DFT results

We ran PET-MAD-S 1.6 (machine-learned potential) on the trigonal zinc germanium nitride (11-20) surface in P3m1 (t_film = 9.6 Å) and found that its specific surface energy is 1.29 J m⁻².
We ran PET-MAD-S 1.6 (machine-learned potential) on the tetragonal ordered Ta0.75Nb0.25C (1 1 0) surface in P4/mmm (t_film = 9.0 Å) and found that its specific surface energy is 1.45 J m⁻².
When the (11-20) surface of CaZrNP in R3m (3.5 Å film) is calculated with DFT (PBE), the specific surface energy is 0.71 J m⁻².
When the trigonal titania (10-11) surface in P3221 (t_film = 7.8 Å) is calculated with Buckingham (force field), the specific surface energy is 0.36 J m⁻². Experiment gives TiO2 (rutile, P42/mnm) a mean surface energy of 2.2 J/m² (calorimetry).
When the Fe2P-type Pd2Ge (10-10) surface (t_film = 17.3 Å) is calculated with PET-OMAD-S (machine-learned potential), the specific surface energy is 1.48 J m⁻².
When the (11-20) surface of AuAg in P-6m2 (7.3 Å film) is calculated with DFT (PBE), the specific surface energy is 0.89 J m⁻².
When the orthorhombic TiGeSi (0 1 0) surface in Fdd2 (t_film = 4.3 Å) is calculated with PET-OMat-S (machine-learned potential), the specific surface energy is 1.39 J m⁻².
When the (010) surface of CaF2 in Pnma (5.5 Å film) is calculated with DFT (PBEsol) (remark: doubtful: it includes the strain energy of another functional's geometry), the specific surface energy is 0.68 J m⁻². Experimentally, CaF2 (Fm-3m) has a surface energy of 0.45 J/m² (experimental).